Computed values

When a germanium-on-boron substitution in rhombohedral Be2H4BNO3F2 in R3, no. 146 (site fraction 1/4) is calculated with rVV10, the substitution energy is 4.51 eV.

We ran PET-OMat-S (machine-learned potential) on a lead-on-bismuth substitution (site 2 of 2) in monoclinic SrBiO3 in C2/c, no. 15 (site fraction 1/8) and found that its substitution energy is 0.71 eV.

When a platinum-on-gold substitution (site 2 of 2) in monoclinic Au3O4 in P2_1/c, no. 14 (site fraction 1/12) is calculated with HSE06 hybrid DFT (remark: doubtful: it includes the strain energy of another functional's geometry), the substitution energy is -1.52 eV.

We ran vdW-DF-cx on a manganese-on-magnesium substitution in tetragonal Ca3Mg2Ag in P4/mmm, no. 123 (site fraction 1/8) (remark: doubtful: it includes the strain energy of another functional's geometry) and found that its substitution energy is 1.71 eV.

We ran HSE06 hybrid DFT on a magnesium-on-hafnium substitution in tetragonal HfNi2Si2 in I4/mmm, no. 139 (site fraction 1/5) and found that its substitution energy is 2.23 eV.

When a nitrogen-on-oxygen substitution in monoclinic Pb2OClI in C2/m, no. 12 (site fraction 1/6) is calculated with r2SCAN meta-GGA, the substitution energy is 4.70 eV.

We ran HSE06 hybrid DFT on a carbon-on-boron substitution in hexagonal ZrCo3B2 in P6/mmm, no. 191 (site fraction 1/12) and found that its substitution energy is 1.23 eV.

When a tungsten-on-copper substitution in tetragonal SrCuO2 (site fraction 1/8) is calculated with r2SCAN+SOC (remark: doubtful: it includes the strain energy of another functional's geometry), the substitution energy is -2.33 eV.

When a hafnium-on-tin substitution (6-fold site) in monoclinic Sn3O4 in P2_1/c, no. 14 (site fraction 1/12) is calculated with rVV10, the substitution energy is -5.42 eV.

When an antimony-on-tellurium substitution in triclinic ZnGaAlSe3Te in P1, no. 1 (site fraction 1/5) is calculated with r2SCAN meta-GGA, the substitution energy is 1.47 eV.

We ran DFT (PBEsol) on a platinum-on-vanadium substitution in cubic ZnV2O4 in Fd-3m, no. 227 (site fraction 1/8) (remark: not the ground state) and found that its substitution energy is 5.87 eV.

We ran r2SCAN meta-GGA on Ti substituting for Mn (site 2 of 4) in Mn4PAs3 in Pm (1 in 16) (remark: doubtful) and found that its substitution energy is -1.16 eV.